amorphous HfO2 surface at a coverage of 6.7 OH per nm², C atom (in C2H6ClSi; bonded to 3 H and Si; one of 2 alike) of reacted SiMe2Cl2 (split into C2H6ClSi (on O) and Cl (on Hf)), adsorption density 0.84 nm⁻² / r²SCAN ΔSCF on r²SCAN+rVV10 geometries (remark: its lab check passed, but had no case like this; one small patch, and a learned potential made the glass; other products may be lower) / C 1s core ionization energy (relative to the vacuum level of the surface with no adsorbate, calibrated using one experimental peak): 288.80 eV
interstitial H near the interface of SiO2 on Si0.75Ge0.25(110) strained to Si, 1.3 Å into the amorphous SiO2 from interface 1, bonded to 1 O at charge +1, bonded to 1 Si at charge -1 / HISS (remark: one site in one model; its rebonding leaves an atom further out short of a bond; the same calculation in HSE06 missed its lab check) / (+1/-1) charge transition level above the VBM of Si0.75Ge0.25: 0.69 eV
cubic zirconium nitride [Fm-3m], constant hydrostatic P = 8 GPa, tension ∥ [111], other σij relaxed, σ and ε referenced to the state under P alone / r2SCAN meta-GGA (remark: past the first instability in r2SCAN) / Zr-N bond length (most elongated bond of this type) under a tensile strain of 37.5%: 2.520 Å / Zr-N bond length (most elongated bond of this type) under a tensile strain of 40%: 2.542 Å / Zr-N bond length (most elongated bond of this type) under a tensile strain of 42.5%: 2.562 Å / Zr-N bond length (most elongated bond of this type) under a tensile strain of 45%: 2.583 Å / Zr-N bond length (most elongated bond of this type) under a tensile strain of 47.5%: 2.601 Å
single interstitial Ga atom in a-ZrO2, q = +1, midgap Fermi level, mean over the most stable site in each supercell / DD-PBE0 on r²SCAN geometries (remark: not checked against measurements; a learned potential made the glass) / solution energy (atomic Ga reference): -2.45 eV
amorphous InGaO_x (In/Ga = 2/1), 12 non-hydroxyl O atoms (those within 4 Å of the defect) at interstitial H (charge -1; as a hydroxyl; nearest metals In at 2.8 Å, In at 2.8 Å, In at 3.0 Å, In at 3.0 Å and In at 3.2 Å) / r2SCAN meta-GGA (remark: not checked against measurements; a learned potential made the glass; metals trap two of the electrons, and in HSE06 such forms are almost never as stable as charge +1; includes a lasting rearrangement of the glass; without the cell's charged background, about 0.2 eV higher per unit of positive charge) / mean initial-state ΔEB(O 1s) relative to the same atoms with no defect: -0.11 eV
the reaction HCHO* → CH2* + O* on Ru(0001) precovered with 1.3 dmbd per nm², 1.59 nm² cell, dmbd: 2,3-dimethylbutadiene / rev-vdW-DF2 (remark: this method missed its lab check on clean surfaces' barriers; any barrier to entering the layer is left out) / energy of the activated complex relative to the reactant in the gas phase: -0.56 eV
amorphous indium gallium zinc oxide with an atomic ratio of In:Ga:Zn = 1:1:4, O atom (bonded to 1 In, 1 Ga and 2 Zn; 2.93 Å from the defect) at an O vacancy (charge +2; the missing O was bonded to 1 In, 1 Ga and 2 Zn; nearest metals Zn at 2.6 Å, In at 2.6 Å, Ga at 2.7 Å, Zn at 2.8 Å and Ga at 3.2 Å) / r2SCAN meta-GGA (remark: such values missed their lab check; a learned potential made the glass; the sign means little, as η is near 1) / nuclear quadrupole coupling constant C_Q of ¹⁷O: 4.08 MHz / asymmetry parameter η of the electric field gradient tensor: 0.95
the reaction N2H4* → NH2NH* + H* on Ir(211) precovered with 12.8 F per nm², 1.09 nm² cell / optB88-vdW//rev-vdW-DF2 (remark: not checked against measurements; the layer rearranges into a higher form than its reference, and a lower one may exist) / energy change of the surface reaction, each species adsorbed on its own: 1.00 eV
anatase titanium dioxide [I4_1/amd], substitutional aluminum on the titanium site, total magnetization (μB): 1 for q = 0, 0 for q = -1 / r2SCAN meta-GGA (remark: the same atoms are lower as another defect; such energies were too low in their lab check) / Eem for electron capture at q = 0 (vertical, if radiative): 1.24 eV
aluminum nitride, pair made of substitutional scandium on the aluminum site and substitutional titanium on the aluminum site, charge -1, spin 1, about Cs symmetry, nucleus: Al with 4 N at 1.84 to 1.90 Å, 3.18 Å from the atom with the most spin, mean of 2 alike / r²SCAN on HSE06 geometries / ²⁷Al CQ: -3.49 MHz / Voronoi spin population of the atom: 0.008 electrons
one Zn atom on free-standing monolayer 1H-MoTe2 with two Te vacancies, one in each face and as close as they can be, at its deepest site / r²SCAN+rVV10 (remark: at its deepest site the atom has taken the place of one Mo, which it pushed off) / out-of-plane distance from the centre plane of the sheet: 0.04 Å / q_Bader(Zn): 0.13 e / Hirshfeld magnetic moment of Zn: 0.00 μB / total magnetic moment: 0.0 μB / closest Zn–Mo distance: 2.66 Å
Ti substituting for Cu at the coincidence interface of Al-terminated θ-CuAl2(001) with two sheets of graphene, one solute atom per 1.08 nm², matched at 3:20 surface cells, rotated by 15°, graphene strained by 3.5% and -0.4% / RPBE+D4 (remark: not checked against measurements; an idealized interface, with no sites tried inside the graphene; may depend strongly on the coverage; its dispersion energy is unsure; its electronic state is unsure) / minimum segregation energy over all sites, relative to a substitutional site in bulk CuAl2 (negative if bound): -0.65 eV